PBEsol + Landauer transport predicts that the hcp Ru(0001) / about 10 Å of melt-quenched Ti2ON / hcp Ru(0001) junction (the lowest in energy of 3 small samples, listed from the bottom up, close-packed rows parallel) (remark: the same calculation in r2SCAN missed its lab check on sharp joins of pure metals; a learned potential made the glass; the film is partly ordered; its magnetic state is unsure) has a RA of 5.59 fΩ m², an average electron reflection coefficient of 90.4 % and an area-normalized Landauer conductance of 0.1616 ×10¹⁵ S/m².
B3LYP-D4/C-PCM predicts that the first intermediate in the aqueous cleavage of the Hf-O bond of Hf(OH)3-OTi(OH)3 (a cluster model of doped or mixed HfO2) by HF with H3O⁺ (3 further explicit waters, etchant at 1 mol/L, its parts already together, a path on which the metal first binds the new group; at this point: with the bond whole and a new group other than water on the metal) has an internuclear distance of the scissile Hf–O bond to the leaving group of 2.036 Å, a Hf–F distance to the incoming group of 1.986 Å and a new bond–leaving group bond angle of 100 degrees.
r2SCAN-D4/SMD//B3LYP-D4 with no outer waters predicts that the aqueous equilibrium [Al(C2O4)2(H2O)2]⁻ + C2O4²⁻ ⇌ [Al(C2O4)3]³⁻ + 2 H2O (ligand, in any protonation state: oxalate) (remark: the same calculation in ωB97M-V/SMD missed its lab check; the method's mean absolute error on like measurements is 8.8 log units) has a binding constant expressed as log10 K at 25 °C of 14.9.
r2SCAN ΔSCF on r2SCAN+rVV10 geometries gives a C atom (bonded to H, O and C, and to Ti of the surface) of intact adsorbed benzaldehyde on (111) surface of TiN with a full oxygen overlayer where the next nitrogen layer would lie and hydrogen on every third oxygen atom (coverage 1.08 per nm²) (remark: not checked against measurements; an idealized termination; a bond of the surface opens) a core-level C 1s binding-energy shift (relative to C bonded to H, O and C in gaseous benzaldehyde, after adding the adsorbate-free surface's work function) of -4.61 eV, an initial-state part of the C 1s shift (relative to C bonded to H, O and C in gaseous benzaldehyde, after adding the adsorbate-free surface's work function) of -2.06 eV and a final-state (screening) part of the C 1s shift (relative to C bonded to H, O and C in gaseous benzaldehyde, after adding the adsorbate-free surface's work function) of -2.55 eV.
non-spin-polarized r2SCAN+rVV10//rev-vdW-DF2 predicts that the reaction cyclo[C(C)CCHCHCH]* → cyclo[CCCHCHCH]* + C* on NiAl(110) (remark: the same calculation in rev-vdW-DF2 missed its lab check; these minima needn't be the lowest) has a ΔE‡_fwd relative to the local minimum adjoining the TS on the reactant side of 0.882 eV and a reverse activation energy relative to the adjacent product-side local minimum of 0.315 eV.
r2SCAN+rVV10 gives one cobalt atom on a free-standing graphene sheet with a single carbon vacancy (remark: not checked against measurements; leaving the opening costs more) an activation energy for penetration of the sheet from the site where it lands of 2.78 eV.
DFT (LDA) predicts that polar orthorhombic (Pca21) Hf0.5Zr0.5O2 with Co on 3.12% of the cation sites and compensating vacancies on 1.56% of the O sites (stress-free, one quasi-random Zr16Hf15CoO63 cell, lowest unconstrained path found for polarization reversal in 32 formula units) (remark: not checked against measurements) has a polarization switching barrier of 38.6 meV per formula unit.
transition-state theory on optB88-vdW//r2SCAN+rVV10 gives the reaction O-H* + Ru(EtCp)2 → O-Ru(EtCp)* + EtCpH (Ru(EtCp)2 = bis(ethylcyclopentadienyl)ruthenium) at a full inhibitor layer of butyl(dimethylamino)dimethylsilane (bound by SiMe2(nBu)(NMe2) + H* → SiC6H15* + C2H7N; 0.7 per nm²) on methyl-functionalized amorphous SiO₂ (model of SiOCH) with 2.8 Si-CH₃/nm² and 1.4 OH/nm² (1.45 nm² cell, gas at 10 Pa) (remark: not checked against measurements; one patch of a glass that a learned potential made; the slab may have a lower form; with estimated vibrations) an Arrhenius activation energy Ea with the adsorbed state as initial state, T = 250 °C of 2.35 eV, a decadic logarithm of the rate coefficient in s⁻¹ for reaction out of the adsorbed state at 250 °C of -9.4, a log kb (base 10, backward reaction, s⁻¹) at 250 °C of 6.6, an activation energy from the local Arrhenius slope for gaseous product desorption at 250 °C of 1.61 eV, a log10 k in s⁻¹ for the product desorption step at 250 °C of 3.7 and a log10 of the reactive sticking probability at 250 °C of -23.0.
HSE06//r2SCAN+rVV10 predicts that the removal of one surface atom as SiH4(g) on initially bare Si(100), with buckled dimers (p(2×2)), after adsorbing 5.1 H per nm² (1.18 nm² cell) (remark: not checked against measurements; an upper bound) has an E_removal (easiest site found, any ligands from the surface) of 5.86 eV.
LAK with a full core hole on r2SCAN geometries predicts that an O atom (neighbours Zn at 1.89 Å (which has 4 O), Zn at 1.97 Å (5 O), In at 2.09 Å (6 O)) in amorphous InGaZnO₄ quenched at 270 K/ps (defect-free, quenched sample 2, 1 eV broadening, energy scale calibrated to ZnO's measured peak) (remark: not checked against measurements; a learned potential made the glass) has a σ_peak (O K-edge absorption, 1st of 3 peaks) of 0.81 Mb, an oxygen K-edge photoabsorption cross section at peak 2 of 3 of 0.89 Mb and an O K-edge absorption cross section at the 3rd of 3 peaks of 0.39 Mb.
ωB97M-V//ωB97X-D3(BJ) predicts that the gas-phase protolysis SiH2I2 + CH3OH → SiHI2OCH3 + H2 has an Eckart tunnelling factor κ at 100 °C for the highest TS of 4.3, an Eckart tunnelling factor κ at 200 °C for the highest TS of 2.2, an Eckart tunnelling factor κ at 300 °C for the highest TS of 1.7 and an Eckart tunnelling factor κ at 400 °C for the highest TS of 1.5.
DFT-r2SCAN gives a H_As center in zincblende GaAs (neutral, H relaxed off the site, like an interstitial beside a vacancy) a shortest H–Ga distance among the neighbors of H and of its initial site of 1.58 Å, a d(H–Ga) for the 2nd–3rd closest Ga neighboring H or its starting site of 2.80 Å, an interatomic distance between H and the 4th nearest of the gallium atoms neighboring it or its starting position of 2.94 Å and a hydrogen–arsenic separation (2 closest As atoms neighbouring H or its initial position) of 3.24 Å.
r2SCAN+rVV10 predicts that YScO₃ (perovskite) (stress-free, space group Pnma, pseudocubic axes a ≤ b ≤ c) (remark: not checked against measurements; from finite fields, so perhaps 2-3% low) has an ε∞,aa of 4.43, a clamped-ion permittivity along the b axis of 4.43 and a cc component of the high-frequency dielectric tensor ε∞ of 4.20.
r2SCAN+rVV10//rev-vdW-DF2 gives Cp adsorbed on Mo(321) (remark: the same calculation in rev-vdW-DF2 missed its lab check) a formation energy relative to CH₄(g) and H₂(g) of 3.54 eV.
LAK on r2SCAN geometries gives a Zn atom (bonded to 4 O at 1.86 to 2.19 Å) in amorphous 5:1:6 indium-gallium-zinc oxide (defect-free, quenched sample 1) (remark: such values missed their lab check; a learned potential made the glass) a ⁶⁷Zn quadrupole coupling constant (C_Q) of 37.4 MHz.
r2SCAN+rVV10//rev-vdW-DF2 predicts that acetylacetonate ligand transfer to the Al/Rh-terminated RhAl(110) surface (Al(C₂H₅)(acac)* → Al(C₂H₅)* + acac*) (acac: acetylacetonate) (remark: this method puts whole depositions too far uphill) has a ΔE of reaction with adsorbates at infinite separation of 0.95 eV.